First-principles data

Formula; System; Method; Remark; Activation barrier from the separately adsorbed reactants [eV]
reaction Ru(cymene)(chd)* + O* → Ru(cyclo[C(CH(CH2)(CH3))CHCHC(CH3)CHCH])(chd)* + OH* on Ru(10-15) precovered with 5.9 O per nm²; 1.69 nm² cell, chd: 1,3-cyclohexadiene, cymene: p-cymene; RPBE//rev-vdW-DF2; "the layer rearranges into a higher form than its reference, and a lower one may exist; an adsorbed state may be short-lived; it may split as it lands; the search may have missed a lower arrangement of the layer"; 1.67
the reaction Al(CH3)3Cl* + MoOCl2* → Al(CH3)2Cl* + MoO(CH3)Cl2* on Mo(110); -; rev-vdW-DF2; "this method missed its lab check; a pose with a barely broken bond is lower; close to its periodic image, so may depend on the cell's size; a lower path, on which other bonds change too, may exist; only an estimate, as no saddle converged"; 0.20
the reaction cyclo[C(O)CCHCH2CCHCHCH2]* + O* → cyclo[C(O)CCHCHCCHCHCH2]* + OH* on Rh(211); -; RPBE//rev-vdW-DF2; -; 1.40
elementary step CH₃C(O)CHCCHC* + O* → CH₂C(O)CHCCHC* + OH* on Ir(111); -; rev-vdW-DF2; "this method missed its lab check; the barrier may be too low, as DFT didn't follow the whole path"; 1.05